| crystal | symmetry | system | functional | remark | result |
|---|---|---|---|---|---|
| RbLiBr2 | Immm, orthorhombic | - | DFT (PBEsol) | - | mean electron effective mass 0.36 electron masses |
| TaMo2Si6 | C2/m | - | BEEF-vdW | doubtful: it includes the strain energy of another functional's geometry | formation energy -0.4 eV per atom |
| Sn2MnTe4 (1 1 0) | C2/m, monoclinic | d_slab = 11.7 Å | HSE06 hybrid DFT | - | computed band gap 0.0 eV |
| Ga2Al2AsSb3 (0 1 0) | Cm, monoclinic | d_slab = 4.3 Å | DFT (PBEsol) | - | electron affinity 3.8 eV |